H-terminated Si(001)-(2×1) under +1.5% in-plane strain, neutral Pb atom on Si's site, 2.44 nm² cell | HSE06-D3(BJ)//r2SCAN+rVV10 (remark: r2SCAN+rVV10 missed its lab check) | segregation energy to the first (top) atomic layer from the 9th (negative = energetically favored): 0.01 eV | layer-9-to-layer-2 segregation energy, negative values favour segregation: -0.21 eV | energy change on moving the atom from the ninth to the third layer, between dimer rows: -0.34 eV | layer-9-to-layer-3 segregation energy, beneath-dimer-row position, negative values favour segregation: 0.17 eV | energy of the atom in the fourth layer between the dimer rows relative to the ninth layer: -0.24 eV | layer-9-to-layer-4 segregation energy, beneath-dimer-row position, negative values favour segregation: 0.22 eV